With HSE06-D3(BJ), we obtain for the band of the rock of CH3 bonded to Si (mixed with the bend of OH bonded to Si; the highest in wavenumber of 3 such; 4 modes per cell) at the reacting site after the step O-H* + SiMe3(NMe2) → O-SiMe3* + HNMe2 on α-cristobalite SiO2(101) with 4.9 single silanols per nm² (1.6 nm² cell) (remark: not checked against measurements; the product may have lower forms) an IR intensity per cell with the field normal to the surface of 82 km/mol.